Computed values

Within r²SCAN+rVV10, Sc-doped layered hexagonal AlN (41.7% of cation sites, layers held flat) (+3% biaxial strain relative to the wurtzite phase's (0001) plane, one Al28Sc20N48 SQS cell) (remark: not checked against measurements) is found to have a lattice constant a of 3.407 Å and a lattice constant c of 4.369 Å.
Hf on In's site in zinc-blende InP in F-43m (charge +1, no free-carrier scattering, 1e20 defects/cm³) was studied in HSE06 (partly with r²SCAN force constants) + T-matrix and Boltzmann transport (remark: the same calculation in r2SCAN missed its lab check on dopants that give free carriers; the defect's scattering is probably a little low), where its mean phonon-defect scattering rate (0.5 THz) equals 0.053 ns⁻¹, its mean phonon-defect scattering rate (1 THz) equals 1.3 ns⁻¹, its mean phonon-defect scattering rate (1.5 THz) equals 12 ns⁻¹, its mean phonon-defect scattering rate (2 THz) equals 28 ns⁻¹ and its mean phonon-defect scattering rate (3 THz) equals 15 ns⁻¹.
Within rev-vdW-DF2, the (2 1 1) surface of tetragonal CuAl2 (copper dialuminide) in No. 140 (outer planes as cut: Al/Al/Al/Al at depths of 0.0/0.3/0.4/0.7 Å, axes: 6.0 × 6.0 × 4.9 Å) (remark: not checked against measurements) is found to have a work function of 4.31 eV.
Methoxo(methyl)bis(methylcyclopentadienyl)hafnium adsorbed on a full inhibitor layer of aniline (bound by aniline + OH* → C6H6N* + H2O; 4.2 per nm²) on non-crystalline HfO2 with 6.7 surface OH groups per square nanometer (A = 1.19 nm² per cell) was studied in ωB97M-V//r²SCAN+rVV10 (remark: not checked against measurements; one patch of a glass that a learned potential made), where its molecular adsorption energy (negative if bound) equals -0.94 eV.
The reaction O-H* + Hf(NO3)4 → O-Hf(NO3)3* + HNO3 at a full inhibitor layer of acetic acid (bound by AcOH + OH* → C2H3O2* + H2O; 3.4 per nm²) on non-crystalline SiO2 with 4.1 surface OH groups per square nanometer (at a gas pressure of 10 Pa, in a 1.45 nm² simulation cell) was studied in transition-state theory on optB88-vdW//r²SCAN+rVV10 (remark: not checked against measurements; one patch of a glass that a learned potential made; the slab has a lower form; with estimated vibrations), where its Arrhenius activation energy of the reaction from the adsorbed state (250 °C) equals 1.67 eV, its log10 of the rate constant of the reaction from the adsorbed state in s⁻¹ (250 °C) equals -3.0, its log10 of the reverse rate constant in s⁻¹ (250 °C) equals 12.0 and its log10 of the reaction probability per collision (250 °C) equals -8.6.
Mo(PhEt)2 adsorbed on Mo(111) (PhEt: ethylbenzene) was studied in rev-vdW-DF2 (remark: some starts fell apart, so it may be short-lived), where its shortest bond from adsorbate Mo to surface Mo equals 2.68 Å, its shortest bond from adsorbate C to surface Mo equals 2.42 Å, its shortest bond from adsorbate H to surface Mo equals 1.94 Å, its longest C-C bond length within the adsorbate equals 1.52 Å, its longest Mo-C bond length within the adsorbate equals 2.32 Å and its C-H bond length within the adsorbate equals 1.21 Å.
The reaction MoCl5 → MoCl4* + Cl* at a full inhibitor layer of acetic acid (bound by AcOH + OH* → C2H3O2* + H2O; 3.9 per nm²) on amorphous Ta2O5 with 4.7 OH per nm² (1.27 nm² cell) was studied in optB88-vdW//r²SCAN+rVV10 (remark: not checked against measurements; one patch of a glass that a learned potential made; the reference layer relaxed to a lower form; the slab has a lower form), where its reaction energy (from the separated reactants to the adsorbed products) equals -0.93 eV.
Within DD-PBE0, hydrogen interstitial defect in amorphous In-Ga-Zn oxide of metal composition In:Ga:Zn = 5:1:6 (162-atom cell, configuration 3, Fermi energy at the conduction band edge, ½H2 reference) (remark: a learned potential made the glass; the activation energy is too high, to judge by measurements) is found to have a lowest formation energy plus long-range migration barrier (charge +1) of 0.19 eV.
Within binary-encounter-Bethe (BEB) theory on Hartree-Fock orbitals with an ωB97M-V threshold, gaseous HNEt2 (name: diethylamine) (remark: not checked against measurements) is found to have a total electron-impact ionization cross section at 10 eV of 0.203 Å², a total electron-impact ionization cross section at 12 eV of 0.515 Å², a total electron-impact ionization cross section at 15 eV of 1.44 Å², a total electron-impact ionization cross section at 20 eV of 4.23 Å², a total electron-impact ionization cross section at 30 eV of 8.62 Å² and a total electron-impact ionization cross section at 50 eV of 12.4 Å².
the Cl-loss channel forming SiCl2(NH2)⁻ in DEA to gaseous SiCl3(NH2) was studied in PBE0-D3(BJ)//ωB97X-D3(BJ) (remark: not checked against measurements), where its thermochemical threshold energy at 0 K equals 2.54 eV.
The reaction O-H* + O-Sn(NMe2)3* → (O)2Sn(NMe2)2* + HNMe2 (later ligand exchange; following O-H* + Sn(NMe2)4 → O-Sn(NMe2)3* + HNMe2; the grafted Sn is bonded to one O and one OH of the surface) on hydroxylated rutile SnO2(110), with 4.7 terminal OH and 4.7 bridging OH per nm² (1.29 nm² cell) was studied in HSE06-D3(BJ)//r²SCAN+rVV10 (remark: r2SCAN+rVV10 missed its lab check on barriers; a lower path may exist; other bonds change too; sensitive to the slab's thickness), where its reverse barrier (from the adsorbed products) equals 0.50 eV and its overall barrier (largest rise from any state to a later one, desorption included) equals 0.82 eV.
Within B3LYP-D4/C-PCM with no outer waters, [PtCl4]²⁻ dissolved in water (square-planar coordination, spin singlet) is found to have a bond length from Pt to Cl of 2.361 Å.